First-principles data

Compound  Case  Method  Remark  Energy relative to AbC AcB stacking [meV per unit cell]  Interlayer spacing between the facing atomic planes [Å]
bilayer of SnSSe (Se-Sn-S from the bottom) on ZrS2 in AbC BaC stacking  sites lettered from the bottom, anions in capitals, strained to a common lattice  rev-vdW-DF2  not checked against measurements; sensitive to the choice of valence shells  16.70  3.086